Calculated properties

## La$_4$Cu [C2/m]
DFT-r2SCAN results
enthalpy of formation: -0.04 eV atom⁻¹

## ThAu$_2$Si$_2$ [I4/mmm]
DFT-r2SCAN results
enthalpy of formation: -0.57 eV atom⁻¹

## Co3P6O20 [C2221]
r2SCAN+U results
enthalpy of formation: -1.99 eV atom⁻¹

## CdAl$_4$Sb$_4$S [Cm]
r2SCAN+rVV10 results
enthalpy of formation: -0.36 eV atom⁻¹

## Sn5S6 [C2/m]
r2SCAN+rVV10 results
enthalpy of formation: -0.44 eV atom⁻¹

## Ti$_5$ZnGa$_3$ [P6$_3$/mcm]
DFT-r2SCAN results
enthalpy of formation: -0.46 eV atom⁻¹

## Nd$_5$Sb$_3$ [P6$_3$/mcm]
r2SCAN+rVV10 results
enthalpy of formation: -1.16 eV atom⁻¹

## CsAs$_3$O$_8$ [C2/c]
DFT-HSE06 results
enthalpy of formation: -1.36 eV atom⁻¹

## Ge$_2$Se$_3$ [Pnma]
r2SCAN+rVV10 results
enthalpy of formation: -0.18 eV atom⁻¹

## Fe3GaSi2 [P-3m1]
DFT-r2SCAN results
enthalpy of formation: -0.12 eV atom⁻¹

## GdCo2B2 [I4/mmm]
DFT-r2SCAN results
enthalpy of formation: -0.48 eV atom⁻¹

## KSn(SO4)F [P-1]
r2SCAN+rVV10 results
enthalpy of formation: -1.96 eV atom⁻¹

## Ca$_3$Ni$_2$O$_6$ [I4/mmm]
DFT-r2SCAN results
enthalpy of formation: -2.21 eV atom⁻¹

## PbBPO$_5$ (lead borophosphate) [P3$_1$21]
DFT-r2SCAN results
enthalpy of formation: -2.29 eV atom⁻¹

## TiNbCu [P4/nmm]
DFT-r2SCAN results
enthalpy of formation: -0.07 eV atom⁻¹

## pyrochlore Dy$_2$Pt$_2$O$_7$
PBE0 results
enthalpy of formation: -2.14 eV atom⁻¹